LiSrP (P63/mmc, no. 194); r2SCAN+rVV10, with polar phonons by Feynman's polaron; hole large-polaron effective mass 0.650 m0